DFT results

* rhombohedral V2Al6ScBe2RbO18 (R-3m), compare: mixture: RPBE against the same mixture relaxed again RPBE formation energy with respect to the mixture of competing phases 41 meV/atom